Simulation summary

| compound | system | theory | remark | result |
|---|---|---|---|---|
| rearranged configuration of F- and NH-bearing amorphous Si₃N₄ | recoil ejection of Si from the surface, 18.44 eV primary knock-on atom Si, 1.73 Å deeper than the outermost atom, 4 Si–N bonds to the slab, directed along the normal toward vacuum, 1.16 nm² cell, 0 K, one simulation | r²SCAN molecular dynamics | a learned potential made the glass | spin moment inside the atomic spheres of the silicon at 4.94 fs 0.00 μ_B; spin moment inside the atomic spheres of the silicon at 10.74 fs 0.23 μ_B; spin moment inside the atomic spheres of the silicon at 17.17 fs 0.18 μ_B; spin moment inside the atomic spheres of the silicon at 22.92 fs 0.01 μ_B; spin moment inside the atomic spheres of the silicon at 30.52 fs 0.03 μ_B; spin moment inside the atomic spheres of the silicon at 39.32 fs 0.22 μ_B |
| amorphous SiO₂ surface with a free OH density of 1.4 nm⁻² | recoil ejection of Si from the surface, 23.43 eV primary knock-on atom Si, 1.27 Å deeper than the outermost atom, 4 Si–O bonds to the slab, directed along the normal toward vacuum, 1.45 nm² cell, 0 K, one simulation | r²SCAN molecular dynamics | a learned potential made the glass | spin moment inside the atomic spheres of the silicon at 43.38 fs 0.32 μ_B; spin moment inside the atomic spheres of the silicon at 55.38 fs 0.39 μ_B; spin moment inside the atomic spheres of the silicon at 71.88 fs 0.47 μ_B; spin moment inside the atomic spheres of the silicon at 88.38 fs 0.50 μ_B |